Calculated properties

| Compound | Space group | Method | Band gap Eg including spin-orbit coupling (r2SCAN) [eV] |
|---|---|---|---|
| Sr3GeSe4 | Pmn21 | r2SCAN+SOC | 2.16 |
| FrCeCuS₃ | Cmcm | r2SCAN+SOC | 0.74 |